orthorhombic Ga₄LaSr₂ (Immm); r²SCAN; interband contribution to ε_2 at 0.5 eV 19; interband contribution to ε_2 at 0.75 eV 20; interband contribution to ε_2 at 1 eV 21; interband contribution to ε_2 at 1.25 eV 19; interband contribution to ε_2 at 1.5 eV 21; interband contribution to ε_2 at 2 eV 16
PuIn (P4/mmm); r²SCAN; interband contribution to ε_2 at 3 eV 11; interband contribution to ε_2 at 5 eV 7.3
rhombohedral CHf₄N₃ (R3̄m); r²SCAN; interband contribution to ε_2 at 0.5 eV 30; interband contribution to ε_2 at 0.75 eV 41; interband contribution to ε_2 at 1 eV 11; interband contribution to ε_2 at 1.25 eV 4.6; interband contribution to ε_2 at 1.5 eV 2.4; interband contribution to ε_2 at 2 eV 1.0
hexagonal AlInN₂Ti₄ (P6̄m2); r²SCAN; interband contribution to ε_2 at 3 eV 13; interband contribution to ε_2 at 5 eV 13
tetragonal Cu₂InPd₉ (P4/mmm); r²SCAN; interband contribution to ε_2 at 0.5 eV 146; interband contribution to ε_2 at 0.75 eV 55; interband contribution to ε_2 at 1 eV 33; interband contribution to ε_2 at 1.25 eV 28; interband contribution to ε_2 at 1.5 eV 24; interband contribution to ε_2 at 2 eV 17
tetragonal Cu₂InLa₃ (P4/mmm); r²SCAN; interband contribution to ε_2 at 0.5 eV 63; interband contribution to ε_2 at 0.75 eV 35; interband contribution to ε_2 at 1 eV 25; interband contribution to ε_2 at 1.25 eV 26; interband contribution to ε_2 at 1.5 eV 22; interband contribution to ε_2 at 2 eV 19
Pt6SnSb (P4/mmm); r²SCAN; interband contribution to ε_2 at 0.5 eV 29; interband contribution to ε_2 at 0.75 eV 18; interband contribution to ε_2 at 1 eV 16; interband contribution to ε_2 at 1.25 eV 14; interband contribution to ε_2 at 1.5 eV 10; interband contribution to ε_2 at 2 eV 32
orthorhombic Ga₃La₂Pd₅ (Ibam); r²SCAN; interband contribution to ε_2 at 3 eV 10; interband contribution to ε_2 at 5 eV 6.7
BaAg3Au2 (P6/mmm); r²SCAN; interband contribution to ε_2 at 0.5 eV 49; interband contribution to ε_2 at 0.75 eV 24; interband contribution to ε_2 at 1 eV 14; interband contribution to ε_2 at 1.25 eV 12; interband contribution to ε_2 at 1.5 eV 9.9; interband contribution to ε_2 at 2 eV 9.0
rhombohedral CdO₈PbTl₄ (R3m); r²SCAN; interband contribution to ε_2 at 0.5 eV 21; interband contribution to ε_2 at 0.75 eV 28; interband contribution to ε_2 at 1 eV 13; interband contribution to ε_2 at 1.25 eV 4.0; interband contribution to ε_2 at 1.5 eV 1.6; interband contribution to ε_2 at 2 eV 0.75
tetragonal Ga₂PdPtSr (P4/nmm); r²SCAN; interband contribution to ε_2 at 0.5 eV 114; interband contribution to ε_2 at 0.75 eV 58; interband contribution to ε_2 at 1 eV 32; interband contribution to ε_2 at 1.25 eV 24; interband contribution to ε_2 at 1.5 eV 19; interband contribution to ε_2 at 2 eV 9.8
orthorhombic Au₂Mg₅Sn₂ (Cmce); r²SCAN; interband contribution to ε_2 at 3 eV 6.7; interband contribution to ε_2 at 5 eV 2.7
hexagonal Bi₅KTi₃ (P6/mmm); r2SCAN+rVV10; interband contribution to ε_2 at 3 eV 10; interband contribution to ε_2 at 5 eV 8.8
tetragonal Fe₈Si (I4/mmm); r²SCAN; interband contribution to ε_2 at 3 eV 14; interband contribution to ε_2 at 5 eV 6.6
monoclinic La₆P₂S₃Si (C2/m); r2SCAN+rVV10; interband contribution to ε_2 at 3 eV 6.9; interband contribution to ε_2 at 5 eV 6.9
rhombohedral Ag₂Pd₃Sb₂ (R3̄m); r²SCAN; interband contribution to ε_2 at 3 eV 12; interband contribution to ε_2 at 5 eV 7.8